formula & method & remark & result \\
\hline
rhombohedral KYS2(10-14)/rhombohedral RbErS2(10-14) interface & r2SCAN+rVV10 with HSE06 band edges & 4f levels left out & VBO (KYS2 relative to RbErS2) -0.166 eV; CBO (KYS2 relative to RbErS2) -0.0772 eV \\
cubic ZnSe(100)/defect chalcopyrite ZnAl2Se4(100) interface & r2SCAN+rVV10 with HSE06 band edges & - & VBO (ZnSe relative to ZnAl2Se4) 0.450 eV; CBO (ZnSe relative to ZnAl2Se4) -0.437 eV \\